Simulation summary

Task: estimate the r2SCAN result for In5Mg2Rh3 [C2/c].
Answer: ħω_p 3.06 eV, root mean square (RMS) electron velocity on the Fermi surface 4.89 ×10⁵ m/s, ρλ 28.1 ×10⁻¹⁶ Ω m², minimum plasma frequency 2.24 eV, ħω_p (max) 3.48 eV and ρ × λ (best axis) 23.0 ×10⁻¹⁶ Ω m²

Task: estimate the r2SCAN result for B2Fe2Nb [I4/mmm].
Answer: ħω_p 3.29 eV, root mean square (RMS) electron velocity on the Fermi surface 3.25 ×10⁵ m/s, ρλ 16.0 ×10⁻¹⁶ Ω m², minimum plasma frequency 3.00 eV, ħω_p (max) 3.43 eV and ρ × λ (best axis) 14.1 ×10⁻¹⁶ Ω m²

Task: estimate the r2SCAN result for CaPd6Sn4 [P-6m2].
Answer: ħω_p 3.67 eV, root mean square (RMS) electron velocity on the Fermi surface 5.70 ×10⁵ m/s, ρλ 22.4 ×10⁻¹⁶ Ω m², minimum plasma frequency 3.38 eV, ħω_p (max) 4.18 eV and ρ × λ (best axis) 17.3 ×10⁻¹⁶ Ω m²

Task: estimate the r2SCAN result for LaNi4Si4 [I4/m].
Answer: ħω_p 3.03 eV, root mean square (RMS) electron velocity on the Fermi surface 3.62 ×10⁵ m/s, ρλ 20.7 ×10⁻¹⁶ Ω m², minimum plasma frequency 2.87 eV, ħω_p (max) 3.11 eV and ρ × λ (best axis) 19.7 ×10⁻¹⁶ Ω m²

Task: estimate the r²SCAN+rVV10 result for YSb2 [Cmce].
Answer: ħω_p 3.81 eV, root mean square (RMS) electron velocity on the Fermi surface 7.89 ×10⁵ m/s, ρλ 31.3 ×10⁻¹⁶ Ω m², minimum plasma frequency 1.36 eV, ħω_p (max) 5.46 eV and ρ × λ (best axis) 17.8 ×10⁻¹⁶ Ω m²

Q: What does r2SCAN give for AlLu [Pbcm]?
A: The ħω_p is 2.55 eV, the root mean square (RMS) electron velocity on the Fermi surface is 2.71 ×10⁵ m/s, the ρλ is 23.2 ×10⁻¹⁶ Ω m², the minimum plasma frequency is 2.16 eV, the ħω_p (max) is 3.14 eV and the ρ × λ (best axis) is 16.2 ×10⁻¹⁶ Ω m².

Q: What does r2SCAN give for GeTaV [Pnma]?
A: The ħω_p is 2.89 eV, the root mean square (RMS) electron velocity on the Fermi surface is 3.60 ×10⁵ m/s, the ρλ is 22.7 ×10⁻¹⁶ Ω m², the minimum plasma frequency is 2.42 eV, the ħω_p (max) is 3.12 eV and the ρ × λ (best axis) is 20.1 ×10⁻¹⁶ Ω m².

Q: What does r2SCAN give for AgPt2Zn3 [P4/mmm]?
A: The ħω_p is 6.92 eV, the root mean square (RMS) electron velocity on the Fermi surface is 10.7 ×10⁵ m/s, the ρλ is 12.1 ×10⁻¹⁶ Ω m², the minimum plasma frequency is 6.28 eV, the ħω_p (max) is 8.06 eV and the ρ × λ (best axis) is 9.73 ×10⁻¹⁶ Ω m².

Task: estimate the r2SCAN result for NNb3P [Cmcm].
Answer: ħω_p 3.96 eV, root mean square (RMS) electron velocity on the Fermi surface 4.50 ×10⁵ m/s, ρλ 15.3 ×10⁻¹⁶ Ω m², minimum plasma frequency 2.57 eV, ħω_p (max) 4.77 eV and ρ × λ (best axis) 11.2 ×10⁻¹⁶ Ω m²

Q: What does r2SCAN give for Heusler Cu2InSc?
A: The ħω_p is 5.03 eV, the root mean square (RMS) electron velocity on the Fermi surface is 6.54 ×10⁵ m/s and the ρλ is 13.5 ×10⁻¹⁶ Ω m².

Q: What does r2SCAN give for α-Pa?
A: The ħω_p is 8.63 eV, the root mean square (RMS) electron velocity on the Fermi surface is 5.70 ×10⁵ m/s, the ρλ is 4.02 ×10⁻¹⁶ Ω m², the minimum plasma frequency is 8.35 eV, the ħω_p (max) is 9.16 eV and the ρ × λ (best axis) is 3.98 ×10⁻¹⁶ Ω m².

Task: estimate the r2SCAN result for NaCu4S4 [P-3m1].
Answer: ħω_p 2.87 eV, root mean square (RMS) electron velocity on the Fermi surface 4.60 ×10⁵ m/s, ρλ 27.9 ×10⁻¹⁶ Ω m², minimum plasma frequency 0.25 eV, ħω_p (max) 3.51 eV and ρ × λ (best axis) 18.7 ×10⁻¹⁶ Ω m²

Task: estimate the r²SCAN+rVV10 result for PbTe3 [I4/mmm].
Answer: ħω_p 7.67 eV, root mean square (RMS) electron velocity on the Fermi surface 13.9 ×10⁵ m/s, ρλ 11.9 ×10⁻¹⁶ Ω m², minimum plasma frequency 7.40 eV, ħω_p (max) 8.19 eV and ρ × λ (best axis) 9.58 ×10⁻¹⁶ Ω m²

Q: What does r2SCAN give for CMn2Si2Th2 [C2/m]?
A: The ħω_p is 1.92 eV, the root mean square (RMS) electron velocity on the Fermi surface is 2.06 ×10⁵ m/s, the ρλ is 29.2 ×10⁻¹⁶ Ω m², the minimum plasma frequency is 1.76 eV, the ħω_p (max) is 2.04 eV and the ρ × λ (best axis) is 25.9 ×10⁻¹⁶ Ω m².

Task: estimate the r²SCAN+U result for Cu2O24P6TiV3 [P1].
Answer: ħω_p 0.24 eV, root mean square (RMS) electron velocity on the Fermi surface 0.47 ×10⁵ m/s, ρλ 444 ×10⁻¹⁶ Ω m², minimum plasma frequency 0.12 eV, ħω_p (max) 0.36 eV and ρ × λ (best axis) 239 ×10⁻¹⁶ Ω m²

Q: What does r2SCAN give for B2GeNi5Zn2 [P4/mbm]?
A: The ħω_p is 3.90 eV, the root mean square (RMS) electron velocity on the Fermi surface is 3.77 ×10⁵ m/s, the ρλ is 13.2 ×10⁻¹⁶ Ω m², the minimum plasma frequency is 3.18 eV, the ħω_p (max) is 5.04 eV and the ρ × λ (best axis) is 8.61 ×10⁻¹⁶ Ω m².